First-principles data

Crystal & Symmetry & System & Method & Remark & Result & observed \\
\hline
C$_{2}$H$_{6}$Hg & P2$_{1}$/c & - & mTASK & doubtful & harmonic average of the effective mass of holes over crystal directions 2.634 m₀ & - \\
GeCl3F3Si & C2/m & at 1 GPa & r²SCAN+rVV10+SOC & - & harmonic average of the effective mass of holes over crystal directions 1.474 m₀ & - \\
N & P63/mmc & at 0.5 GPa & DFT (LDA) & doubtful & harmonic average of the effective mass of holes over crystal directions 2.439 m₀ & - \\
sodium indium bismuth iodide Na2InBiI6 & R3, no. 146 & (0001) plane strained biaxially by -1% & mBEEF & - & harmonic average of the effective mass of holes over crystal directions 0.434 m₀ & - \\
anatase TiO2 & I41/amd & - & rev-vdW-DF2 & - & harmonic average of the effective mass of holes over crystal directions 1.446 m₀ & hole mass 0.8 m_e (anatase) \\
EuI$_{2}$ (europium diiodide) & Pnma & - & DFT (r2SCAN) & doubtful & harmonic average of the effective mass of holes over crystal directions 7.152 m₀ & - \\
C$_{6}$H$_{4}$BCl$_{3}$N$_{2}$Se & C2/m & - & r²SCAN+D3(BJ)+SOC & doubtful & harmonic average of the effective mass of holes over crystal directions 2.422 m₀ & - \\
Sr4Hf3O10 & I4/mmm & +1% biaxial strain in the (110) plane, other dimensions held & DFT (PBEsol) & - & harmonic average of the effective mass of holes over crystal directions 1.347 m₀; total energy per atom referenced to zero strain 2.815 meV atom⁻¹; mean biaxial stress (tension positive) 3.409 GPa & - \\
CsSrBi intermetallic & P4/nmm & under 2 GPa & PBEsol+D3(BJ) & - & harmonic average of the effective mass of holes over crystal directions 0.613 m₀ & - \\
Cd$_{2}$SO$_{4}$ & P2/c & - & r²SCAN+D3(BJ) & - & harmonic average of the effective mass of holes over crystal directions 0.545 m₀ & - \\
MgAl2PbO6 & R3 & - & DFT (PBEsol) & - & harmonic average of the effective mass of holes over crystal directions 1.662 m₀; Hill shear modulus 100.5 GPa; E$_{VRH}$ 253.4 GPa; elastic stiffness constant C$_{11}$ 351.7 GPa; elastic stiffness constant C$_{12}$ 137.9 GPa & - \\
C$_{5}$H$_{4}$F$_{2}$OS$_{2}$ & C2/c & +1.5% (100) biaxial strain & r²SCAN+D3(BJ) & doubtful & harmonic average of the effective mass of holes over crystal directions 3.671 m₀ & - \\
Bi$_{2}$TeO$_{6}$ & Aea2 & +1.5% (001) biaxial strain & DFT (PBEsol) & - & harmonic average of the effective mass of holes over crystal directions 2.842 m₀; total energy per atom referenced to zero strain 3.647 meV atom⁻¹; mean biaxial stress (tension positive) 3.155 GPa & - \\
C$_{16}$H$_{28}$CuN$_{2}$O$_{2}$ & C2/c & -2.25% biaxial strain in (100), no Poisson relaxation & rVV10 & doubtful & harmonic average of the effective mass of holes over crystal directions 5.204 m₀ & - \\
Mg4Mo3WN8 & Imm2 & -3% biaxial strain in the (001) plane, other dimensions held & DFT (r2SCAN) & - & harmonic average of the effective mass of holes over crystal directions 0.362 m₀; total energy per atom referenced to zero strain 40.00 meV atom⁻¹; mean biaxial stress (tension positive) -23.26 GPa & - \\
lead cadmium sulfide PbCdS$_{2}$ & P3m1 & under 0.5 GPa & DFT (PBEsol) & doubtful & harmonic average of the effective mass of holes over crystal directions 0.722 m₀ & - \\
ScHfNO$_{2}$ & I2$_{1}$2$_{1}$2$_{1}$ & +2% (001) biaxial strain & DFT (LDA) & - & harmonic average of the effective mass of holes over crystal directions 0.937 m₀ & - \\
CSe$_{2}$ (carbon diselenide) & Pbcn & under 6 GPa & DFT (LDA) & - & harmonic average of the effective mass of holes over crystal directions 0.327 m₀ & - \\
magnesium bismuth oxide MgBi$_{2}$O$_{4}$ & C2/m & in the CdBi$_{2}$O$_{4}$ lattice & DFT (r2SCAN) & doubtful & harmonic average of the effective mass of holes over crystal directions 1.301 m₀ & - \\
GeSc2Te4 & I-4 & - & WC & - & harmonic average of the effective mass of holes over crystal directions 0.679 m₀ & - \\
SnO$_{2}$ (stannic oxide) & Fd$\bar{3}$m & shear strain of +1.5% between the [110] and [001] directions & DFT (r2SCAN) & doubtful & harmonic average of the effective mass of holes over crystal directions 3.603 m₀ & - \\
Ruddlesden-Popper dibarium stannate & I4/mmm & under 3 GPa & DFT (PBEsol) & - & harmonic average of the effective mass of holes over crystal directions 1.560 m₀; median optical transition energy 8.342 eV & - \\
tungsten ruthenium cobalt silicide W$_{2}$RuCo$_{2}$Si$_{4}$ & P3m1 & - & DFT (r2SCAN) & doubtful: the gap is so narrow that the bands may be inverted & harmonic average of the effective mass of holes over crystal directions 1.000 m₀ & - \\
Nb3VO10 & Pm & - & rev-vdW-DF2 & doubtful & harmonic average of the effective mass of holes over crystal directions 5.469 m₀ & - \\